Calculated properties

## CsNi2S4 (0001) surface (R-3m), different surface termination
PBE results
surface energy: 0.5 J/m2

## Cs2Zr11NbTe8 (001) surface (Cmmm)
r2SCAN results
surface energy: 0.2 J/m2

## YThH4 (101) surface (P4/mmm)
r²SCAN+rVV10 results
surface energy: 1.2 J/m2

## Be2P2O7 (beryllium diphosphate) (Pmn2_1)
r2SCAN results
hole self-trapping energy: 1.16 eV
depth of the self-trapped hole's level: 2.69 eV

## KNa2BN2 (I4/mmm)
HSE06 results
calculated least direct gap: 3.49 eV

## Na3WO4Br (P4/nmm)
r2SCAN results
formation energy: -2.2 eV/atom

## WCoP (Pnma), (111) surface, no spin
r2SCAN results
surface energy: 2.2 J/m2

## Y3Te2Se2 (R-3m)
optB86b-vdW results
volume: 30 Å³/atom

## KHo(CO3)2 (C2/c)
HSE06 results
remark: 4f levels left out
calculated least direct gap: 6.28 eV

## Pb8Zn3F22 (P-1)
r2SCAN results
net magnetic moment: 0.0 μB/atom

## Li3Mg2Ga3O8 (R-3m)
r2SCAN results
calculated band gap: 4.9 eV

## MgBe2N2 (P-3m1)
r²SCAN+rVV10 results
density: 3.10 g/cm³
cohesive energy: 5.10 eV/atom

## BiAs (bismuth arsenide) (R3m)
r²SCAN+rVV10 results
formation energy: -0.1 eV/atom

## Cs2YbI2Br2 (116) surface (I4/mmm)
r²SCAN+rVV10 results
remark: may be polar
surface energy: 0.3 J/m2

## HfPt3 (R-3m)
r2SCAN results
formation energy: -1.1 eV/atom
expt.: HfPt3 (P63/mmc): formation enthalpy -513 kJ/mol (298 K)

## ScHf2As3Se6 (P-31m), (0001) surface
r2SCAN results
work function: 6.3 eV